Computed values

- tetragonal Nb4GaB (001) surface [P4/mcc, #124]: DFT-r2SCAN surface energy γ 2.57 J m-2